crystal	case	theory	remark	result
free-standing (100) slab of polar orthorhombic (Pca21) HfO2 with 6 cation layers	polarization along c, NH substituted for O on both surfaces, 1 per surface per 25 Å² cell	r2SCAN+rVV10	not checked against measurements	spacing between cation layers 1 and 2 (counted from the surface, mean of both faces) 2.620 Å; spacing between cation layers 2 and 3 (counted from the surface, mean of both faces) 2.630 Å; spacing between cation layers 3 and 4 (counted from the surface, mean of both faces) 2.625 Å
SiHN(CH3)2* on the Si-terminated hexagonal MoSi2(10-11) surface	-	r2SCAN+rVV10//rev-vdW-DF2	the same calculation in rev-vdW-DF2 missed its lab check	formation energy (against CH4(g), NH3(g), SiH4(g) and H2(g)) 0.12 eV
cod adsorbed on Cu(111)	cod: 1,5-cyclooctadiene	rev-vdW-DF2	-	zero-point energy change on adsorption -0.02 eV; net Bader charge on the adsorbate 0.01 e; work function change on adsorption (one adsorbate per 0.9 nm²) -0.91 eV; highest harmonic wavenumber of the adsorbate 3013 cm-1
gas-phase dissociative electron attachment e⁻ + Pd(allyl)H → Pd(allyl)⁻ (rearranged) + H	-	CCSD(T)//ωB97X-D3(BJ)	not checked against measurements	thermochemical threshold energy at 0 K 1.79 eV
HfO2 (polar orthorhombic Pca2₁) doped with Mn on 3.12% of the cation sublattice and charge-balanced by vacancies on 1.56% of O sites	0 GPa, Hf31MnO63 quasirandom supercell, single configuration, single domain, 1-axis on the long axis, 3-axis on the polarization vector as defined from cubic fluorite	HSE06	not checked against measurements	piezoelectric constant e33 -1.16 C/m²; piezoelectric constant e31 -1.71 C/m²; piezoelectric constant e32 -1.37 C/m²; piezoelectric constant e15 -0.28 C/m²; piezoelectric constant e24 0.51 C/m²
theta-alumina	migration of the N_{O}–v_{O} pair, path: the lowest for long-range travel along one line, charge +1	r2SCAN	a rival form or path lies close; not checked against measurements	migration volume (positive if pressure raises the barrier) -2.6 Å³; slope of the migration barrier with tensile biaxial strain in the (001) plane 173 meV/%; slope of the migration barrier with tensile strain under uniaxial stress along [100] 271 meV/%
α-cristobalite SiO2(101) terminated by 4.9 non-geminal single silanol groups per nm²	reaction O-SiH2(NEt2)* + NH3 → O-SiH2(NH2)* + HNEt2 (co-reactant's ligand exchange; following O-H* + SiH2(NEt2)2 → O-SiH2(NEt2)* + HNEt2; the grafted Si is bonded to one O of the surface), periodic surface cell, 1.63 nm²	rev-vdW-DF2//r2SCAN+rVV10	not checked against measurements	adsorption energy before reaction (negative if bound) -0.52 eV; reaction energy (from the separated reactants to the separated products) 0.11 eV; reaction energy (from the separated reactants to the separated products, at the best site found) 0.02 eV; reaction energy (from the separated reactants to the adsorbed products, before desorption) -0.35 eV; desorption energy of the gaseous product 0.46 eV
amorphous Ga2O3	Ga atom (bonded to 5 O; 3.46 Å from the defect) at interstitial H (charge -1; as H on metal; nearest metals Ga at 1.5 Å, Ga at 1.9 Å, Ga at 2.9 Å, Ga at 3.2 Å and Ga at 3.3 Å)	LAK on r2SCAN geometries	such values missed their lab check; a learned potential made the glass; usually not the lowest form at this charge	quadrupole coupling C_Q of ⁷¹Ga -20.5 MHz